Compound & Theory & Remark & Highest zone-center phonon frequency [cm-1] \\
\hline
fluorite-type CoSi$_{2}$ & HSE06 & without LO-TO splitting & 350 \\